crystal & space group & system & theory & remark & result \\
\hline
AlB$_{4}$N$_{5}$ & I-4m2 & - & LDA & doubtful: it includes the strain energy of another functional's geometry & heat of formation -1.68 eV atom⁻¹ \\
YGe$_{3}$ & Pm-3m & - & PET-OMAD-S (machine-learned potential) & - & softest optical mode frequency at q = 0 (negative if unstable) 36.79 cm-1 \\
TiAl$_{2}$Si & I4/mmm & - & LDA & - & resistivity–mean free path product in the basal plane 15.62 10⁻¹⁶ Ω m²; ρ$_{0}$ × λ (∥ c) 14.47 10⁻¹⁶ Ω m² \\
beta-hafnium nitride bromide & - & - & HSE06+D3(BJ) & without LO-TO splitting & ω$_{max}$(Γ) 626 cm-1 \\
Ba$_{3}$Lu$_{4}$O$_{9}$ & R3 & [1-100] axis strained uniaxially by +0.75% & PBEsol & without LO-TO splitting & ω$_{max}$(Γ) 668 cm-1 \\
ScRuNiZn & Pmmm & - & PBEsol+DMFT & - & largest long-lived d-shell local moment in the paramagnetic state 0.113 μB; maximum short-time (τ = 0) d-shell moment 1.392 μB; m*/m$_{band}$ 1.190 \\
NiZnAl$_{4}$ & I4$_{1}$/amd & - & r2SCAN & - & unit-cell edge length a 5.818 angstrom; lattice parameter c 11.35 angstrom; calculated density 4.011 g/cm³; mean distance to the closest neighbouring atom 2.459 angstrom \\
Ca$_{2}$O$_{2}$Cl$_{3}$ & C2/m & [100] axis strained uniaxially by -2% & r2SCAN & - & calculated VBM–CBM gap 0.00 eV \\